## HfZr2NiSi4 (Pm)
MACE-MPA-0 (machine-learned potential) results
cell volume per atom: 16.3 Å³ per atom

## PtSi4 (Ccce)
rev-vdW-DF2 results
remark: doubtful: it includes the strain energy of another functional's geometry
formation energy from the elements: -0.15 eV atom⁻¹

## ZrCo2Sb2 (P-3m1)
MACE-MPA-0 (machine-learned potential) results
cell volume per atom: 18.7 Å³ per atom

## Na2CdGeS4 (Pmn2_1)
LAK results
remark: doubtful: it includes the strain energy of another functional's geometry
formation energy from the elements: -1.01 eV atom⁻¹

## CuAsSe4 (C2/m), +5.4% shear, axes [100] and [010]
PBEsol results
mean nearest-neighbour (NN) spacing: 2.497 Å
d_min(Cu–first shell): 2.464 Å
maximum first-shell Cu–neighbour separation r_max: 2.627 Å

## L12 FePd3, -2.4% strain along [110], no Poisson relaxation
PBEsol+SOC results
magnetization M: 1.07 μ_B/atom
observed: unstrained FePd3 (Cu3Au type, Pm-3m): saturation moment per atom 1.09 μB (0 K, ordered state)

## CdHfO3 (R-3)
PBEsol results
computed minimum direct band gap: 3.104 eV

## PdIn2 (I4/mcm)
r2SCAN results
cell volume per atom: 20.5 Å³ per atom